First-principles data

r²SCAN ΔSCF predicts that a substitutional platinum impurity (Pt_Ge) in diamond-cubic germanium (Fd3̄m) (at the measured lattice, charge 0, atom: Ge with 1 Pt at 2.38 Å and 3 Ge at 2.43 to 2.44 Å, 2.4 Å from the defect) (remark: such values missed their lab check; the ground state's spin is unsure; one k-point can split like atoms by about 0.3 eV) has a change in germanium 2p binding energy from its perfect-crystal value of -0.63 eV, an initial-state Ge 2p binding-energy shift with respect to the pristine crystal of -0.58 eV and a core-hole screening component of the germanium 2p XPS chemical shift vs. the defect-free crystal of -0.05 eV. r²SCAN predicts that an O atom (bonded to 2 In and 2 Ga; 3.62 Å from the defect) at an O vacancy (charge +2; the missing O was bonded to 3 In and 1 Zn; nearest metals In at 2.3 Å, In at 2.3 Å, Zn at 2.5 Å, In at 2.5 Å and Ga at 3.4 Å) in In-Ga-Zn oxide (amorphous, 3:2:1 metal atomic ratio) (remark: not checked against measurements; a learned potential made the glass; includes a lasting rearrangement of the glass; without the cell's charged background, about 0.2 eV higher per unit of positive charge; with the core hole its sign may differ) has an initial-state contribution to the O 1s binding energy shift from the average over O atoms in the defect-free film of 0.10 eV and an initial-state ΔBE(O 1s) vs. the same atom without the defect of -0.01 eV. rev-vdW-DF2//r²SCAN+rVV10 predicts that ZnEt2 adsorbed on hydroxylated MgO(111), with 13.1 bridging OH per nm² (coverage 1.09 per nm², intact) (remark: not checked against measurements) has an adsorption energy, negative when adsorption is favourable of -0.48 eV. HSE gives a nitrogen–vacancy defect pair (N_O–Vac_In) in bixbyite indium sesquioxide (Ia3̄) (charge +1, spin 1/2, on the In site with 6 O at a mean 2.19 Å, about C1 symmetry, nucleus: N with 2 O at 1.36 to 1.37 Å, part of the defect and with the most spin) (remark: this charge is never the stable one) a ¹⁴N principal hyperfine coupling constant (smallest in magnitude) of 2.82 MHz, a ¹⁴N principal hyperfine coupling constant (middle by magnitude) of 4.60 MHz, a largest-magnitude principal value of the ¹⁴N hyperfine tensor of 133 MHz and a core contribution to A_iso(¹⁴N) of -42.5 MHz. HSE06 ΔSCF on r²SCAN+rVV10 geometries predicts that a surface Ti atom (bonded to 5 O, and to F of the adsorbate; 0.8 Å below the adsorbate-free surface's top heavy atom; one of 2 alike) beside intact adsorbed hexafluorobutadiene on bare (101) surface of anatase TiO₂ (coverage 0.86 per nm²) (remark: its lab check passed, but had no case like this; its calibration, in a metal, may not carry over; at best metastable, as a reacted form is lower; less sure, as electrons probably drifted into a level that the hole pulls down; less sure for a transition metal in a compound) has a binding energy Eb of the titanium 2p3/2 level with respect to the vacuum level of the surface without adsorbates (calibrated to one measured line) of 463.58 eV. HSE06 on r²SCAN geometries gives an In atom (bonded to 5 O; 3.58 Å from the defect) at an O vacancy holding one H (charge +1; as H on metal; the missing O was bonded to 2 Ga and 1 Zn; nearest metals Ga at 1.8 Å, Zn at 1.9 Å, Ga at 2.8 Å, Ga at 3.2 Å and In at 3.5 Å) in In-Ga-Zn oxide (amorphous, 10:1:1 metal atomic ratio) (remark: such values missed their lab check, which had only other elements; a learned potential made the glass) a C_Q(¹¹⁵In) of -338 MHz. optB88-vdW//rev-vdW-DF2 gives the dissociation of adsorbed IrO₃ into adsorbed IrO₂ and O on Ir(100) (remark: the same calculation in rev-vdW-DF2 missed its lab check; no saddle, as the path falls straight to the products) an energy barrier of the proposed pathway from the adsorbed reactant of 0.04 eV. r²SCAN+rVV10 predicts that an adsorbed palladium cluster of 4 atoms on clean TaC(100) (lowest form found, unreacted with the surface) (remark: this method missed its lab check; this method wrongly makes the bulk metal magnetic) has an excess energy per atom relative to the bulk metal of 0.32 eV. DD-r²SCAN gives Al on Si's site next to interstitial H in HfSiO4 (I41/amd) (in its lowest form at each charge) (remark: the supercell may bias an open shell's anisotropy; not checked against measurements) a change in formation energy per unit tensile biaxial strain in the (001) plane for charge state +1 with the Fermi level at the valence band maximum of -87 meV/%, a strain derivative of the defect formation energy for uniaxial stress along [100] (tensile strain positive), charge state +1, EF at the VBM, minimum over defect orientations of -47 meV/% and an upper limit over orientations of the formation energy vs. tensile strain slope, uniaxial stress along [100], charge +1, Fermi energy at the valence band edge of -35 meV/%. r²SCAN gives Zn segregated at the Σ5 (310)[001] symmetric tilt grain boundary in bcc W (one solute atom per 0.79 nm²) (remark: only its sign was checked against measurements) a Rice-Wang embrittlement energy per solute atom, signed negative for embrittlers and positive for cohesion enhancers, solute at its lowest-energy site on either fracture surface of -1.90 eV and a change in ideal work of separation per area, solute in its most stable free-surface site on either side of -0.38 J/m^2. transition-state theory on r²SCAN+rVV10 with PBEsol's prefactor predicts that an adsorbed Zn monomer at a type-B step (triangular microfacet) on Pd(111) (remark: this method missed its lab check on barriers; the slab's magnetism may be an artefact) has an adatom jump rate per path on the terrace at 25 °C of 1.1e+10 s⁻¹ and an adatom jump rate per path on the terrace at 100 °C of 3.3e+10 s⁻¹. DD-r²SCAN gives a tantalum-for-hafnium substitution (Ta_Hf) in HZO (HfZrO₄) (Pc) (net spin 1 μB at charge 0 and 2 μB at charge -1) a mass-weighted structural difference ΔQ = (Σ mi ΔR_i²)^½ between charge states 0 and -1 of 1.41 amu^½ Å and a largest atom displacement on changing charge state, 0/-1 of 0.15 Å.